| crystal | symmetry | system | expt. | method | remark | result |
|---|---|---|---|---|---|---|
| Pt3Te5Se | R3, no. 146 | - | - | LDA | doubtful | density of states within about 0.4 eV of the Fermi energy 0.365 states/eV per atom |
| WRuO4 | Cmmm | (100) surface, 13.5 Å film | - | GGA-PBE | - | E_vac − E_F 5.57 eV |
| ZnO | F-43m | (110) surface, 6.4 Å film | ZnO (P63mc): ionisation energy = 7.82 eV (photothreshold) | HSE06@PBE | - | ionization potential (IP) 7.43 eV |
| Lu4NiCd | F-43m, no. 216 | - | - | GGA-PBEsol | - | computed E_LUMO − E_HOMO 0.026 eV |
| WSeTe | P-3m1, no. 164 | two-dimensional structure, 1L | - | rev-vdW-DF2 | doubtful | electron affinity 3.40 eV |
| Li2PdO2 | Immm | (010) surface, 5.7 Å film | - | AM05 | - | ionization potential (IP) 4.17 eV |
| diamond-cubic Ge | Fd-3m, no. 227 | (311) face, H-terminated 8.7 Å slab | - | GGA-PBE | - | surface energy γ relative to the bulk crystal and gas-phase H2 0.519 J m-2 |
| hexagonal close-packed Ni | - | (10-10) face, 16.9 Å thick | - | GGA-PBEsol | - | density of states within about 0.2 eV of the Fermi energy 1.891 states/eV per atom; spin polarisation in the vicinity of the Fermi level -82.15 %; largest local magnetic moment (spin contribution) 0.745 Bohr magnetons |